DFT (PBEsol) gives fluorite-type SrCl2 an enthalpy of formation of -2.58 eV per atom. Experiment gives it a formation enthalpy of -828.4 kJ/mol (298 K).